Computed values

formula & symmetry & case & method & remark & result & experiment \\
\hline
antiperovskite Gd3AlC & - & +1% biaxial strain in the (001) plane & CHGNet 0.3.0 (machine-learned potential) & - & energy relative to the unstrained cell 1.698 meV/atom; mean in-plane stress, positive in tension 1.055 GPa & - \\
Bi2TeSe & P3m1 & +0.5% uniaxial strain along [11-20] & GFN1-xTB (tight binding) & - & volume 28.8 Å³/atom & - \\
PbSnI6 & R3 & -0.8% uniaxial strain along [11-20] & rev-vdW-DF2 & - & calculated smallest direct gap 0.631 eV & - \\
zinc blende cadmium monosulfide & F-43m & +1% uniaxial strain along [001] & GW (G₀W₀@PBE) & - & calculated smallest direct gap 1.909 eV & unstrained CdS (β, zincblende, F-43m): band gap 2.5 eV \\
Ge2As2Te5 & P3m1 & P3m1 order with 14% unlike pairs & vdW-DF & - & calculated band gap 0.00 eV & - \\
SnGeTe2 & Cm & - & DFT (PBEsol) & - & formation energy -0.18 eV/atom & - \\
bcc Fe & Im-3m & - & DFT (PBEsol) & - & density of states at the Fermi level 0.941 states/eV per atom; mean Fermi velocity 4.204 10⁵ m/s; spin polarisation near the Fermi level 46.46 %; shear modulus (Hill average) 102.2 GPa; Young's modulus (Hill average) 264.8 GPa; elastic constant C11 316.6 GPa & shear modulus 81.6 GPa (bcc), Young's modulus 197 GPa (298 K), C11 237 GPa (α, bcc, single crystal, 298 K) \\
Sr3V2O5Br2 & I4/mmm & - & MACE-MPA-0 (machine-learned potential) & doubtful: it relaxed to a cell whose proportions differ from the given one's by over 8% & volume 19.4 Å³/atom & - \\
ordered GeS1.5Se0.5 & - & freestanding sheet, on the lattice of Sn2S3Se & hybrid DFT (HSE06) & - & calculated band gap 1.25 eV & - \\
MgZn5O6 & R3 & +2% biaxial strain in the (0001) plane & DFT (PBEsol) & - & volume 12.1 Å³/atom & - \\
Fe2CoPd & P4/mmm & on the lattice of Fe2CoNi & DFT (PBEsol) & - & net magnetic moment 1.88 μB/atom & - \\
Pb2TiSnO6 & Pmm2 & -0.5% uniaxial strain along [100] & DFT (PBE) & - & longest distance from Pb to its first shell of neighbours 2.880 Å; mean transverse strain 0.514 % & - \\
HfZrSi2O8 & Cm & - & DFT (PBEsol) & - & formation energy -3.04 eV/atom & - \\
Li8HfO6 & R-3 & +2.4% biaxial strain in the (0001) plane & DFT (PBEsol) & - & hole mass (harmonic mean over directions) 1.236 m_e; energy relative to the unstrained cell 5.674 meV/atom; mean in-plane stress, positive in tension 4.629 GPa & - \\
Cs2AgLaCl6 & Fm-3m & - & DFT (PBE) & - & density 3.533 g/cm³; mean distance to the nearest neighbour 3.000 Å; lattice constant a 11.09 Å; mean distance from the Ag site to its 6 nearest neighbours 2.769 Å & - \\
Y6ScInN8 & C2/m & - & PET-OMat-S (machine-learned potential) & - & lowest optical phonon at the zone centre (negative if imaginary) 89.56 cm⁻¹ & - \\
Zn2SnSiO6 & R3 & - & MACE-MPA-0 (machine-learned potential) & - & formation energy -1.93 eV/atom & - \\
KZn2Ga2 & P4/nmm & - & DFT (PBE) & - & formation energy -0.04 eV/atom & - \\
NaAs & P2_12_12_1 & - & DFT (PBEsol) & - & shear modulus (Hill average) 9.71 GPa; Young's modulus (Hill average) 25.77 GPa; Poisson's ratio (Hill average) 0.328; longitudinal speed of sound in a polycrystal 3.334 km/s; transverse speed of sound in a polycrystal 1.688 km/s & - \\
B12PbSi & P4/mmm & - & DFT (PBE) & - & formation energy 0.29 eV/atom & - \\
HfRh3 & Pm-3m & -1.2% biaxial strain in the (001) plane & DFT (PBEsol) & - & density of states within about 0.2 eV of the Fermi level 0.887 states/eV per atom; mean Fermi velocity 4.328 10⁵ m/s; energy relative to the unstrained cell 4.968 meV/atom; mean in-plane stress, positive in tension -4.592 GPa & - \\
YLi3 & Fm-3m & - & DFT (PBEsol) & - & lowest optical phonon at the zone centre (negative if imaginary) 222.3 cm⁻¹ & - \\
NaLiTaNbS6 & R3 & - & DFT (PBE) & - & hole mass (harmonic mean over directions) 1.088 m_e & - \\
NaBiH6 & R-3 & - & MACE-MPA-0 (machine-learned potential) & - & volume 14.4 Å³/atom & - \\